Ba2F6Mn in I4/mmm, no. 139
functional: r2SCAN+U
calculated least direct gap: 4.24 eV

Ca4HgO5 in C2, no. 5
functional: HSE
calculated least direct gap: 3.24 eV